First-principles data

hexagonal Ti2AlN (#194), Fe_{i} by RPBE on r2SCAN geometries -> magnetic moment of Fe 1.42 μB